DFT results

We ran RPBE on S diffusion along the Σ11 (113)[1-10] symmetric tilt grain boundary in fcc Cu (remark: the same calculation in r2SCAN missed its lab check) and found that its segregation energy, E$_{seg}$, with respect to the most stable bulk site in Cu (negative for attraction) is -0.30 eV.